Calculations on GaSeTeTl in No. 69 (ε_[100] = -1.6%, uniaxial) with PBEsol yield a maximum distance from Se to its first-shell neighbors of 2.453 Å and a ⟨ε_⊥⟩ of 0.457 %.